DFT results

formula  space group  system  theory  remark  binding energy (positive if they attract) (Fermi level at the host's own trapped hole's level) [eV]
monoclinic hafnium oxide  P2<sub>1</sub>/c, #14  Zr<sub>Hf</sub>–Mg<sub>Hf</sub> pair  DFT-HSE06  the host may rearrange around Mg_Hf–Zr_Hf(+1); a lower state of Mg_Hf–Zr_Hf(+1) may be missing; the host may rearrange around Mg_Hf(+2)  0.16